Computed values

[r²SCAN ΔSCF on r²SCAN+rVV10 geometries] bare Mo(110), F atom (bonded to C) of intact adsorbed CF3, coverage 0.89 per nm² (remark: not checked against measurements): core-level F 1s binding-energy shift (relative to F bonded to H in gaseous HF, after adding the adsorbate-free surface's work function) = -2.66 eV, initial-state part of the F 1s shift (relative to F bonded to H in gaseous HF, after adding the adsorbate-free surface's work function) = 1.46 eV, final-state (screening) part of the F 1s shift (relative to F bonded to H in gaseous HF, after adding the adsorbate-free surface's work function) = -4.12 eV
[harmonic transition-state theory on RPBE//rev-vdW-DF2] reaction Ru(CH3)Cp(CO)2* → Ru(CH2)Cp(CO)2* + H* on Ru(0001) precovered with 7.5 NH per nm², surface cell area 1.59 nm² (remark: the layer has a lower arrangement that the search missed; may be too fast, as any rise to the separated fragments isn't counted): log10 of the reaction probability per collision from the gas (300 °C, if the layer doesn't block it) = -22.1
[HSE06 on r²SCAN geometries] amorphous In-Ga oxide (In:Ga = 2:1), In atom (with a share of the trapped electrons; neighbours O at 2.10, 2.13, 2.17 and 2.24 Å; nearest metal In at 2.99 Å; 2.02 Å from the defect) at an O vacancy (charge 0; the missing O was bonded to 3 In; nearest metals In at 1.7 Å, In at 2.0 Å, In at 2.2 Å, In at 3.2 Å and In at 3.3 Å) (remark: such values missed their lab check, which had only other elements; a learned potential made the glass; the sign means little, as η is near 1): quadrupole coupling C_Q of ¹¹⁵In = -118 MHz, field-gradient asymmetry η = 0.76
[r²SCAN] Ga-Zn-O in the amorphous phase (Ga:Zn at. ratio 2:1), 12 O atoms (those within 4 Å of the defect) at interstitial H (charge -1; as H on metal; nearest metals Ga at 1.7 Å, Ga at 1.8 Å, Zn at 2.7 Å, Zn at 3.0 Å and Ga at 3.1 Å) (remark: not checked against measurements; a learned potential made the glass; usually not the lowest form at this charge; without the cell's charged background, about 0.2 eV higher per unit of positive charge): mean initial-state O 1s binding-energy shift (relative to the same atoms without the defect) = -0.33 eV
[DD-PBE0 on HSE06 geometries] α-Al2O3, La-Zn pair (La_Al–Zn_Al), charge 0, spin 1/2, about C1 symmetry, nucleus: Al with 6 O at 1.85 to 1.96 Å, 1.9 Å from the atom with the most spin: quadrupole coupling eQVzz/h of ²⁷Al = 3.54 MHz, net spin on the atom (in its Voronoi cell) = 0.001 electrons
[r²SCAN] Cl at an interstitial site in amorphous In-Zn oxide (In:Zn = 1:5 at. ratio), mean across sites (remark: a learned potential made the glass; not checked against measurements; a lower hop is often missed; one hop doesn't show how mobile it is): lowest single-hop barrier (charge -1, Cl moves to another place) = 1.36 eV
[a mean-field microkinetic model on RPBE//rev-vdW-DF2 (worse than guessing on published processes)] thermal ALD of MoSi2 by sequential MoBr4 and then Si2H6 exposures on Mo/Si-terminated tetragonal-phase MoSi2(110), doses: 10 Pa for 2 s then 100 Pa for 10 s, with 5 s purges (remark: this model missed its lab check; growth from the precursor alone may be false; a dose's limit may be the assumed depth at some temperatures): lowest temperature of the ALD window (scanned from 50 to 400 °C) = 200 °C, highest temperature of the ALD window (scanned from 50 to 400 °C) = 400 °C
[PBEsol on HSE06 geometries] layer of (001)-oriented m-HfO2 with an amorphous SiO2 underlayer, O vacancy (charge +1; spin moment 1 μB; 0.8 Å into the monoclinic HfO2 from the interface; nearest its centre are Hf at 1.9 Å, Hf at 2.2 Å and O at 2.4 Å) in a stack (remark: atoms' shifts narrowly missed their lab check; one small model of the interface): initial-state Si 2p binding-energy shift caused by the defect (one atom 3.7 Å from the defect's centre) = 0.32 eV, initial-state O 1s binding-energy shift caused by the defect (one atom 3.8 Å from the defect's centre) = 0.24 eV, initial-state Hf 4f binding-energy shift caused by the defect (one atom 3.8 Å from the defect's centre) = 0.30 eV
[LAK on r²SCAN geometries] amorphous multicomponent oxide with In, Ga and Zn cations in a mole ratio of 1:4:1, O atom (bonded to 2 In, 1 Ga and 1 Zn; 3.52 Å from the defect) at an O vacancy (charge +2; the missing O was bonded to 3 Ga; nearest metals Ga at 2.4 Å, Ga at 2.8 Å, Ga at 2.9 Å, Ga at 3.2 Å and Ga at 3.3 Å) (remark: such values missed their lab check; a learned potential made the glass; includes a lasting rearrangement of the glass): quadrupole coupling C_Q of ¹⁷O = 2.26 MHz
[r²SCAN with semicore states] amorphous multicomponent oxide with In, Ga and Zn cations in a mole ratio of 5:1:6, In atom (bonded to 5 O at 2.06 to 2.23 Å), quenched sample no. 7, free of defects (remark: such values missed their lab check, which had only other elements; a learned potential made the glass): quadrupole coupling C_Q of ¹¹⁵In = -173 MHz
[HSE06 on r²SCAN geometries] GaP (F-43m) with 6.25% of the P atoms replaced by S (1.5×10²¹ cm⁻³), periodic neutral impurities, r2SCAN lattice of the undoped host, spin-orbit coupling neglected (remark: not checked against measurements; the sampled k-points may miss some valleys): Fermi level above the conduction band edge = 0.345 eV
[r²SCAN+rVV10] amorphous phase of Ta3N5, reaction Ta-N + H2 → Ta-H + H-N of one molecule with one Ta-N bond, at the saddle point of the reaction at a single typical 2.18 Å bond, target Ta 6-fold coordinated by N, leaving N 3-fold by Ta at 92° and 95° to the bond (remark: a learned potential made the glass; the attacked bond doesn't fully break): Bader charge of the attacked Ta = 2.53 e, Bader charge of the leaving N = -1.45 e, Bader charge of the molecule's attacking H = -0.38 e, Bader charge of the transferred H = 0.25 e
[r²SCAN] CoYSi2 (Cmcm, no. 63) (remark: not checked against measurements): share of the projected density of states at the Fermi level (Si s orbitals) = 3 %, share of the projected density of states at the Fermi level (Si p orbitals) = 23 %, share of the projected density of states at the Fermi level (Si d orbitals) = 2 %
[DD-PBE0 on HSE06 geometries] ordered Hf0.5Zr0.5O2 (Pc, no. 7), S atom occupying an O lattice site, polar o-phase, (001) planes stacked Hf/Zr/Hf/Zr, q = -1, spin state S = 1/2, O site with a first shell of 1 Hf + 2 Zr at d_avg = 2.11 Å, local symmetry ~C1: net spin on all the Hf atoms = 0.10 electrons, net spin on all the O atoms = 0.28 electrons, net spin on all the S atoms = 0.01 electrons, net spin on all the Zr atoms = 0.61 electrons
[r²SCAN] TaN (P-6m2, no. 187), Ga diffusing interstitially (remark: not checked against measurements): migration barrier (within the (001) plane) = 2.90 eV, upper bound on the migration barrier (in all three dimensions) = 4.28 eV, solution energy at the highest saddle (against bulk Ga) = 13.50 eV, energy of the true interstitial above the lowest form, where it takes a host atom's site = 1.02 eV, migration barrier as a true interstitial, never resting on a host atom's site = 1.90 eV
[rev-vdW-DF2//r²SCAN+rVV10] α-cristobalite SiO2(101) with a single-silanol density of 4.9 nm⁻², reaction O-H* + ScCp3 → O-Sc(C5H5)2* + CpH (first ligand exchange), 1.63 nm² supercell (remark: not checked against measurements): reaction energy (from the separated reactants to the separated products) = -1.04 eV, reaction energy (from the separated reactants to the separated products, at the best site found) = -1.25 eV, reaction energy (from the separated reactants to the adsorbed products, before desorption) = -1.55 eV, desorption energy of the gaseous product = 0.51 eV
[rev-vdW-DF2] reaction SiH3CH3* → CH3* + SiH3* on Si-terminated IrSi(011) (axes b < a < c) precovered with 4.4 PF3 per nm², surface cell area 1.57 nm² (remark: not checked against measurements; an adsorbed state may be short-lived): reaction energy (each species adsorbed separately) = -0.51 eV
[r²SCAN] cubic SrTiO3 (Pm-3m) with Ta on 3.7% of the Ti sites (6.2×10²⁰ cm⁻³), periodic array of neutral dopants, at the undoped r2SCAN lattice, no spin-orbit coupling (remark: not checked against measurements; forms that distort the whole host were lower): shift of the valence band edge on doping (aligned at the host's cores) = -0.046 eV, spectral weight kept by the valence band edge = 100 %, share of the valence band edge on Ta = 0.0 %, shift of the conduction band edge on doping (aligned at the host's cores) = 0.029 eV, spectral weight kept by the conduction band edge = 99 %, share of the conduction band edge on Ta = 2.1 %
[rev-vdW-DF2//r²SCAN+rVV10] adsorbate-free MgO(100), reaction MgCl2(THF)* + 2 H* (on O) → Mg vacancy holding 2 H + MgCl2(THF)(g) at a top Mg atom (originally bonded to 5 O), 1.41 nm² surface cell (remark: not checked against measurements; a state may be metastable): desorption energy of the etch product = 2.81 eV
[r²SCAN ΔSCF on HSE06 geometries] HfO2/SiO2 on Si0.75Ge0.25(001) strained to Si, O atom (bonded to 2 Si at 1.60 to 1.64 Å with an angle of 143°; 5.0 Å from the defect's centre; 1.1 Å into the amorphous SiO2 from the Si0.75Ge0.25/SiO2 interface at the channel's upper face) at a Si vacancy with added 3 H (charge -1; 3.2 Å into the Si0.75Ge0.25 from the Si0.75Ge0.25/SiO2 interface at the channel's upper face) in a stack (remark: atoms' shifts narrowly missed their lab check; one small model of the interface; the alloy is an ordered stand-in): core-level O 1s binding-energy shift (relative to the same atom without the defect) = -0.23 eV
[ωB97M-V/SMD//B3LYP-D4] breaking of the Zr-O bond in a cluster model of ZrO2, Zr(OH)3-OZr(OH)3, on reaction with OH⁻ in the aqueous phase, 3 additional explicit water molecules, 1 M etchant, hydrolysis (remark: this method missed its lab check; includes the metal's uptake of water; the metal may hold too few waters; forms with a further bridge, which can be much lower, were left out): Gibbs energy of the reactant complex relative to the separated reactants (25 °C) = -119.1 kJ/mol, Gibbs energy of the transition state relative to the separated reactants (Zr-O breaks, 25 °C) = -71.8 kJ/mol
[r²SCAN ΔSCF on r²SCAN+rVV10 geometries] pristine (-111) facet of m-HfO2, F atom (bonded to Xe) of intact adsorbed XeF2, adsorbed at a surface density of 0.76 × 10¹⁴ per cm² (remark: its lab check passed, but had no case like this; at best metastable, as a reacted form is lower; less sure, as electrons probably drifted into a level that the hole pulls down): core-level F 1s binding energy (from the vacuum level of the adsorbate-free surface, calibrated to one measured line) = 690.62 eV
[rev-vdW-DF2] R-stacked bilayer WS2 sliding from the AbA BcB to the AbA CaC configuration, 8 GPa out-of-plane compression, bottom-to-top site notation, anions capitalized (remark: not checked against measurements): peak interlayer shear stress = 1861 MPa
[r²SCAN + transition-state theory] interstitial H in amorphous In-Ga-Zn oxide (In:Ga:Zn = 3:1:2) (remark: a learned potential made the glass; the activation energy is too high, to judge by measurements): standard deviation over samples of the activation energy of the defect's diffusivity (charge +1, 100 to 400 °C) = 0.17 eV
[r²SCAN] In-Ga-O in the amorphous phase (In:Ga at. ratio 3:1), O atom (bonded to 2 In and 1 Ga; 3.07 Å from the defect) at interstitial H (charge -1; as H on metal; nearest metals In at 1.9 Å, In at 2.0 Å, Ga at 2.7 Å, In at 3.2 Å and In at 3.2 Å) (remark: not checked against measurements; a learned potential made the glass; usually not the lowest form at this charge; includes a lasting rearrangement of the glass; without the cell's charged background, about 0.2 eV higher per unit of positive charge; with the core hole its sign may differ): initial-state O 1s binding-energy shift (relative to its element's mean in the defect-free film) = 0.12 eV, initial-state O 1s binding-energy shift (relative to the same atom without the defect) = -0.07 eV
[ωB97M-V/SMD//B3LYP-D4] the aqueous cleavage of the Ge-O bond of Ge(GeH3)2(OH)-OGeH3 (a cluster model of germanium's native oxide) by HF2⁻, 3 further explicit waters, etchant at 1 mol/L, associative path (remark: this method missed its lab check; the change with temperature is unreliable): Gibbs energy barrier at 80 °C (largest rise from the reactants or any minimum reached first) = 52.1 kJ/mol, log10 of the Eyring rate per bond in s⁻¹ (80 °C, 1 mol/L of etchant) = 5.2
[rev-vdW-DF2] Si0.5Ge0.5(100), with OH on each dimer's Si and H on its Ge, on alternate sides of the row, band of the antisymmetric Si-O stretch of O bonded to two Si (one mode per cell) at the reacting site after the step O-H* + SiMe3(NMe2) → O-SiMe3* + HNMe2, 1.2 nm² cell (remark: one random arrangement of the alloy; the product may have lower forms): harmonic wavenumber = 1008 cm-1
[HSE06 on r²SCAN geometries] amorphous In-Ga oxide (In:Ga = 1:5), O atom (bonded to 3 Ga; 2.13 Å from the defect) at an O vacancy with two H 4.0 and 5.8 Å away (charge +2; as one H on metal and a hydroxyl; the missing O was bonded to 3 Ga; the metals nearest to the vacant site are Ga at 2.1 Å, Ga at 2.2 Å, Ga at 2.6 Å, Ga at 2.8 Å and Ga at 3.0 Å) (remark: such values missed their lab check; a learned potential made the glass; includes a lasting rearrangement of the glass): quadrupole coupling C_Q of ¹⁷O = 3.96 MHz
[r²SCAN] a Ga vacancy near the interface of SiO2 on the polar faces of GaN, 5.9 Å into the GaN from interface 1, the Ga face, (0001), of GaN against SiO2, at a site bonded to 4 N, Fermi level at the VBM of GaN, against α-Ga (remark: one site in one model; not checked against measurements): formation energy (charge 0) = 7.43 eV, formation energy (charge -1) = 8.30 eV
[r²SCAN] monoclinic HfO2(010) between platinum(111) electrodes, added N atom (bonded to 3 Pt at 2.03 to 2.11 Å and 2 Hf at 2.36 to 2.74 Å; 1.2 Å outside the electrode's outer plane) at interstitial N (1.2 Å outside the electrode's outer plane) in a stack (remark: one small model of the interface): Bader charge of N (ground state) = -1.04 e
[CCSD(T)//PBE0-D3(BJ)] gas-phase reaction Cu(iPr-fmd) → Cu + iPr-fmd, iPr-fmd: N,N'-diisopropylformamidinato (remark: not checked against measurements; the program warned about an electronic state): bond dissociation enthalpy at 298 K = 291.6 kJ/mol
[GGA-PBEsol] TiN(111):O (full layer at next-N sites) with H on 1 in 3 O, band of the symmetric Mo-O stretch of O bonded to Mo (one mode per cell) at the reacting site after the step O-H* + MoO2Cl2 → O-MoO2Cl* + HCl, cell area 0.9 nm² (remark: an idealized termination; the product may have lower forms): mean length of the stretching bonds = 1.710 Å